Si dangling bond (backed by three O) with added CH3 near the interface of SiO2 on Si0.75Ge0.25(110) strained to Si, 4.3 Å from interface 2 on the amorphous SiO2 side / DFT-HSE06 (remark: one site in one model) / net spin moment (charge state 0) 0.00 μB
reaction RhCl3* + Si* → RhCl2* + SiCl* on Rh(111) precovered with 9.9 Si per nm², slab cell with a surface area of 1.01 nm² / r2SCAN+rVV10//rev-vdW-DF2 (remark: the same calculation in rev-vdW-DF2 missed its lab check on clean surfaces' barriers; the slab's lower magnetic state isn't used; the clean surface's value is doubtful) / energy of the transition state less that on the clean surface, both relative to the gas -0.62 eV
gaseous Te(tBu), name: (tert-butyl)tellurium / G0W0@ωB97X-D3(BJ)//ωB97X-D3(BJ) (remark: not checked against measurements) / binding energy of occupied level 7 (counted from the highest, with levels of like energy grouped) 13.4 eV / binding energy of occupied level 8 (counted from the highest, with levels of like energy grouped) 14.0 eV / binding energy of occupied level 9 (counted from the highest, with levels of like energy grouped) 15.3 eV / binding energy of occupied level 10 (counted from the highest, with levels of like energy grouped) 15.4 eV / binding energy of occupied level 11 (counted from the highest, with levels of like energy grouped) 17.6 eV / binding energy of occupied level 12 (counted from the highest, with levels of like energy grouped) 19.2 eV
a free-standing (101) film of 4 cation layers cut from polar orthorhombic (Pca21) Hf0.5Zr0.5O2, polar axis c, Hf and Zr in alternate planes, bare / LDA on r2SCAN+rVV10 geometries (remark: not checked against measurements; it may have no barrier to the lower form; only metastable) / vacuum level at the polarization's positive face minus that at its negative face -0.87 eV
bare Mo(110), band of the rock of CH3 bonded to Si (mixed with the rock of CH3 bonded to Mo and Si; the lower in wavenumber of 2 such; one mode per cell) at the reacting site before the step F* + SiMe3* → SiMe3F (earlier: SiMe3F dissociates at its bond to F), 1.1 nm² cell / r2SCAN+rVV10 (remark: not checked against measurements) / infrared intensity (per cell, field normal to the surface) 1.2 km/mol
zinc blende AlN co-doped with 16.7% Sr and 16.7% Ge on the cation sites, cell and ions relaxed to zero stress, single Al32Sr8Ge8N48 SQS cell / r2SCAN+rVV10 (remark: not checked against measurements) / lattice constant a 4.562 Å
a free-standing (0001) film of 6 cation layers cut from hexagonal (P-3m1) La2O3, indexed on a 3.9 × 3.9 × 6.1 Å cell, 2×2 cell, bare, doped with 1 Lu for La per 53 Å² cell, dopants in the middle layers / r2SCAN+rVV10 (remark: not checked against measurements) / mean effective coordination number of Lu 4.9 / mean bond length of Lu 2.240 Å / mean Bader charge of Lu 2.09 e / mean change in the bond vectors far from the dopants 0.04 Å
fluorinated wurtzite ZnO(10-10), with 11.9 F per nm², C atom (bonded to 2 O and C) of intact adsorbed acetic acid, coverage 0.75 per nm² / r2SCAN ΔSCF on r2SCAN+rVV10 geometries (remark: not checked against measurements; the surface is metastable, as it has a lower form) / initial-state part of the C 1s shift (relative to C bonded to 2 O and C in gaseous AcOH) 2.04 eV
atomic C on the Si-terminated MnP-type RhSi(011) surface, lattice parameters ordered b < a < c, 1.3 atoms nm⁻² C, most stable position / RPBE on rescaled rev-vdW-DF2 geometries (remark: the same calculation in rev-vdW-DF2 missed its lab check on pure metals) / adsorption energy (C taken from gaseous CH4 minus 2 H2, negative if exothermic) 3.14 eV
theta-Al2O3 [C2/m], Mg on Al's site next to Si on Al's site, charge 0, C1 symmetry, local vibrational mode: the only one, mainly a stretch of O-Si / HSE06 at r2SCAN's lattice (remark: its lab check passed, but had no case like this; may lie within the host's longitudinal optical band) / harmonic wavenumber 1006 cm-1
cubic indium oxide, (Zn_In–Sn_In) defect complex, charge +1, spin 1/2, on the In site with 6 O at a mean 2.19 Å and the In site with 6 O at a mean 2.19 Å, about C1 symmetry, nucleus: In with 6 O at 2.12 to 2.26 Å, 2.26 Å from the atom with the most spin / DFT-HSE06 (remark: a lower, rearranged state exists) / quadrupole coupling eQVzz/h of ¹¹⁵In 170 MHz / field-gradient asymmetry η 0.53 / net spin on the atom (in its Voronoi cell) -0.006 electrons / net s spin on the atom (in its PAW sphere) -0.003 electrons / net p spin on the atom (in its PAW sphere) -0.005 electrons / net d spin on the atom (in its PAW sphere) -0.001 electrons
amorphous mixed oxide of indium, gallium and zinc in the atomic proportions 5:1:6, O atom (bonded to 2 In and 2 Zn; 3.54 Å from the defect) at an O vacancy holding one H (charge -1; as H on metal; the missing O was bonded to 2 In and 1 Ga; nearest metals Ga at 1.6 Å, In at 1.7 Å, In at 2.4 Å, Zn at 3.3 Å and Zn at 3.7 Å) / DFT-r2SCAN (remark: such values missed their lab check; a learned potential made the glass; it may ionize in a larger cell; metals trap two of the electrons, and in HSE06 such forms are almost never as stable as charge +1) / quadrupole coupling C_Q of ¹⁷O 2.73 MHz / field-gradient asymmetry η 0.36
amorphous In-Zn oxide (In:Zn = 5:1), O atom (bonded to 2 In and 2 Zn; 3.74 Å from the defect) at interstitial H (charge +1; as a hydroxyl; nearest metals Zn at 2.4 Å, In at 2.6 Å, In at 2.7 Å, In at 2.8 Å and Zn at 2.8 Å) / DFT-r2SCAN (remark: such values missed their lab check; a learned potential made the glass) / quadrupole coupling C_Q of ¹⁷O -3.13 MHz / field-gradient asymmetry η 0.84
AlH(CH3)2 + CF3 → Al(CH3)2 + CHF3 TS (abstraction, gas phase), on the doublet potential energy surface / ωB97X-D3(BJ) / Al-H distance (breaking bond) 1.77 Å / Al-H Mayer bond order (breaking bond) 0.59 / C-H distance (forming bond) 1.56 Å / C-H Mayer bond order (forming bond) 0.39
ClF3 adsorbed on a free monolayer of WS2, coverage 0.72 per nm², intact / r2SCAN+rVV10 (remark: not checked against measurements) / adsorption energy (negative if bound) -0.37 eV
hexagonal niobium diboride [P6/mmm], Au_B defect / DFT-r2SCAN / Bader charge of Au -1.46 e / magnetic moment of Au 0 μB / relaxation volume 17.3 Å³ / shortest Au-B distance 2.04 Å / shortest Au-Nb distance 2.63 Å
initially bare Si(100), with buckled dimers (p(2×2)), after adsorbing 13.5 F per nm², reaction 1/2 F2(g) → F(surface), 1.18 nm² cell / rev-vdW-DF2//r2SCAN+rVV10 (remark: r2SCAN+rVV10 missed its lab check on metals; a rebuilt layer, which a real surface needn't reach) / mean reaction energy (from zero up to this coverage) -4.28 eV / mean reaction energy (from 10.2 per nm² up to this coverage) -3.94 eV
gaseous WCp(CO)2, name: dicarbonyl(cyclopentadienyl)tungsten / G0W0@ωB97X-D3(BJ)//ωB97X-D3(BJ) (remark: not checked against measurements; a ground state's spin is unsure) / binding energy of occupied level 19 (counted from the highest, with levels of like energy grouped) 18.1 eV / binding energy of occupied level 20 (counted from the highest, with levels of like energy grouped) 18.2 eV / binding energy of occupied level 21 (counted from the highest, with levels of like energy grouped) 18.2 eV / binding energy of occupied level 22 (counted from the highest, with levels of like energy grouped) 18.5 eV / binding energy of occupied level 23 (counted from the highest, with levels of like energy grouped) 18.6 eV / binding energy of occupied level 24 (counted from the highest, with levels of like energy grouped) 18.7 eV
diffusion of the interstitial N along the (011) twin boundary in C54 TiSi2, in the a<b<c setting / RPBE (remark: not checked against measurements) / migration barrier (along [100]) 0.91 eV / migration barrier (along [01-1]) 0.84 eV / migration barrier in the easiest direction minus the bulk's 0.02 eV / migration barrier in the easiest direction minus the bulk's, plus the segregation energy -0.26 eV
reaction PtCl2(CO)2* → PtCl2(CO)* + CO* on Si-terminated PtSi(011) (axes b < a < c) precovered with 5.7 Cl per nm², slab cell with a surface area of 1.58 nm² / harmonic transition-state theory on rev-vdW-DF2 (remark: this method missed its lab check on clean surfaces' barriers; the saddle has no imaginary mode on a rigid slab; the surface itself rearranges; the layer rearranges into a higher form than its reference, and a lower one may exist; may be too fast, as any rise to the separated fragments isn't counted) / log10 of the forward rate constant in s⁻¹ (200 °C) -0.9 / log10 of the forward rate constant in s⁻¹ (300 °C) 1.3 / log10 of the forward rate constant in s⁻¹ (400 °C) 2.8 / log10 of the reaction probability per collision from the gas (300 °C, if the layer doesn't block it) -12.3
α-cristobalite SiO2(101) with 4.9 single silanols per nm², band of the bend of OH bonded to Hf and Si (one mode per cell) at the reacting site after the step Ge-O-H* + Hf(NMe2)4 → Ge-O-Hf(NMe2)3* + HNMe2 (earlier: GeCl4 binds at O-H and loses Cl as HCl, then H2O replaces the grafted group's Cl with OH, releasing HCl (three times)), 1.6 nm² cell / DFT-PBEsol (remark: not checked against measurements; the product may have lower forms; rough, from few k-points) / infrared intensity (per cell, summed over both in-plane directions) 12 km/mol
the gas-phase protolysis Ni(CH2CHCH2)Cp + HBr → Ni(CH2CHCH2)Br + CpH / r2SCAN-D4//ωB97X-D3(BJ) (remark: the same calculation in ωB97M-V missed its lab check on activation energies; the saddle lies below the separated products) / activation enthalpy at 298 K (from separated reactants, singlet path) 21.5 kJ/mol
monoclinic-phase (001) HfO2 on top of a-SiO2, Hf atom (bonded to 6 O at 2.05 to 2.39 Å; 2.0 Å from the defect's centre; 6.3 Å into the monoclinic HfO2 from the other interface) at an O vacancy (charge 0; 5.9 Å into the monoclinic HfO2 from the interface) in a stack / r2SCAN ΔSCF on HSE06 geometries (remark: atoms' shifts narrowly missed their lab check; one small model of the interface; the frozen core made Hf's shifts 21% too large in test molecules) / core-level Hf 4f binding-energy shift (relative to the mean line inside the monoclinic HfO2 without the defect) -0.49 eV
zinc-blende gallium phosphide, (V_Ga–N_P) defect complex, charge -1, spin 1, about C3v symmetry, nucleus: Ga with 4 P at 2.36 to 2.37 Å, 4.6 Å from the atom with the most spin, mean of 6 alike / PBEsol on HSE06 geometries / net spin on the atom (in its Voronoi cell) 0.000 electrons
m-zirconia, (F_i–F_O) defect complex, charge -1, spin 1/2, on the O site with 3 Zr at a mean 2.09 Å, about C1 symmetry, nucleus: Zr with 7 O at 2.05 to 2.21 Å, 4.08 Å from the atom with the most spin / r2SCAN on HSE06 geometries (remark: not checked against measurements) / quadrupole coupling eQVzz/h of ⁹¹Zr -22.9 MHz
antipolar orthorhombic (Pbca) ZrO2 doped with 12.5 cat.% Ce, -2% biaxial strain relative to the polar phase's (001) plane, lowest-energy orientation for this phase, one Zr28Ce4O64 SQS cell / r2SCAN+rVV10 (remark: not checked against measurements) / shortest edge of the pseudocubic cell 5.010 Å / middle edge of the pseudocubic cell 5.200 Å / longest edge of the pseudocubic cell 5.308 Å
hexagonal tungsten carbide [P-6m2], P_i defect, another low-energy configuration, P with 3 neighboring C, 1.68 Å from the closest C site of the perfect crystal / RPBE on rescaled r2SCAN geometries (remark: not checked against measurements; the small cell strains the interstitial, raising its energy) / relative energy (above r2SCAN's most stable site, which has P next to 6 W and 9 C, host C displaced off the lattice sites; without zero-point energy) 0.46 eV
amorphous ternary oxide containing indium and gallium in a mole ratio of 1 to 5, O atom (bonded to 3 Ga; 3.68 Å from the defect) at an O vacancy holding one H (charge +1; as H on metal; the missing O was bonded to 3 Ga; nearest metals Ga at 1.7 Å, Ga at 2.1 Å, Ga at 2.2 Å, Ga at 3.4 Å and Ga at 3.6 Å) / DFT-r2SCAN (remark: such values missed their lab check; a learned potential made the glass; the structure isn't a minimum in HSE06) / quadrupole coupling C_Q of ¹⁷O 5.10 MHz / field-gradient asymmetry η 0.68
CoSi2(111) without adsorbates, its outer trilayer consisting of one Co plane between two Si planes, surface Si atom (bonded to 4 Co and 2 Si, and to Ti of the adsorbate; 1.4 Å below the adsorbate-free surface's top heavy atom) beside reacted TiI4 (split into I3Ti (on Co and Si) and I (on Co and Si)), adsorbed at a surface density of 0.91 × 10¹⁴ per cm² / r2SCAN ΔSCF on r2SCAN+rVV10 geometries (remark: its lab check passed, but had no case like this; other products may be lower) / core-level Si 2p3/2 binding energy (from the Fermi level, calibrated to one measured line) 99.68 eV / core-level Si 2p3/2 binding-energy shift (relative to the substrate's own line) 0.29 eV / initial-state part of the Si 2p3/2 shift (relative to the substrate's own line) 0.25 eV / final-state (screening) part of the Si 2p3/2 shift (relative to the substrate's own line) 0.04 eV
amorphous ternary oxide containing indium and zinc in a mole ratio of 1 to 3, Zn atom (bonded to 4 O; 3.73 Å from the defect) at interstitial H (charge -1; as H on metal; nearest metals Zn at 1.6 Å, Zn at 1.7 Å, In at 3.0 Å, Zn at 3.0 Å and In at 3.1 Å) / DFT-r2SCAN (remark: such values missed their lab check; a learned potential made the glass; the structure isn't a minimum in HSE06; usually not the lowest form at this charge) / quadrupole coupling C_Q of ⁶⁷Zn 22.7 MHz / field-gradient asymmetry η 0.67
clean W(100) surface, one impact of a neutral 25 eV He atom, 0° incidence along the surface normal, b = 1.86 Å and b = 1.91 Å for two top-layer W atoms, Ts = 0 K, when the projectile feels the largest force / PBEsol on r2SCAN geometries (remark: not checked against measurements; one trajectory, not a mean) / potential energy (relative to the slab at rest and the projectile far away) 21.78 eV
O vacancy near the o-Hf0.5Zr0.5O2(100)/a-Al2O3 interface, interface 2, depth 3.9 Å into a-Al2O3, 3 aluminum neighbors / DFT-HSE06 (remark: one site in one model; this method missed its lab check) / isotropic Al-27 hyperfine coupling of the atom with the most spin (charge state +1) 123.8 MHz